LDA run on CuSb₄AlTe₈ [C2/m, no. 12], -2% uniaxial strain along [010] finished: total energy per atom referenced to zero strain = 2.150 meV/atom, tension-positive uniaxial stress = -1.282 GPa
GGA-PBEsol run on cubic perovskite KMgF₃, +3% uniaxial strain along [110] finished: total energy per atom referenced to zero strain = 3.549 meV/atom, tension-positive uniaxial stress = 3.293 GPa